First-principles data

two-HF aqueous cleavage of the Si-O bond in the SiO_xN_y model cluster Si(NH2)(OH)2-OSiH3, microsolvated by 3 additional H2O, c(preassociated etchant) = 1 mol/L, associative path; ωB97M-V/C-PCM//B3LYP-D4 (remark: this method missed its lab check); relative free energy ΔG of the adduct INT3 at 25 °C with the separated reactants as reference: -25.1 kJ/mol; G(TS4) − G(separated reactants) for Si-O cleavage at 25 °C: -18.5 kJ/mol; Gibbs free energy change from the separated reactants to the product complex at 25 °C: -51.9 kJ/mol
cleavage of the W–O bond by H2O2 (O–O bond retained) in water for the WO2(OH)-OWO2OH cluster model of WO3, pathway with the entering group first bound to the metal, at 1 M etchant with 3 more explicit waters; r²SCAN-D4/SMD//B3LYP-D4 (remark: this method missed its lab check; includes the metal's uptake of water; the metal may hold too few waters; forms with a further bridge, which can be much lower, were left out); third-intermediate free energy relative to infinitely separated reactants (non-water ligand added to the metal, bond still intact, T = 25 °C): -68.6 kJ/mol; ΔG_TS4 relative to the sum of the isolated reactants (H transfer, T = 25 °C): -19.6 kJ/mol; free energy of the fourth intermediate referenced to the isolated reactants, bond still whole with a new group other than water on the metal, T = 25 °C: -49.6 kJ/mol; free-energy difference at 25 °C (fifth transition state, with W–O cleavage, minus separated reactants): -30.3 kJ/mol; Gibbs free energy change from the separated reactants to the product complex at 25 °C: -37.5 kJ/mol
the aqueous cleavage of the Nb-O bond of NbO(OH)2-ONbO(OH)2 (a cluster model of Nb2O5) by H2O2 (keeping its O-O bond), 3 further explicit waters, etchant at 1 mol/L, a path on which the metal first binds the new group; PBE0-D3(BJ)/SMD//B3LYP-D4 (remark: this method missed its lab check; includes the metal's uptake of water; the metal may hold too few waters; forms with a further bridge, which can be much lower, were left out); third-intermediate free energy relative to infinitely separated reactants (non-water ligand added to the metal, bond still intact, T = 25 °C): -30.3 kJ/mol; Gibbs free energy change from the separated reactants to the product complex at 25 °C: -8.0 kJ/mol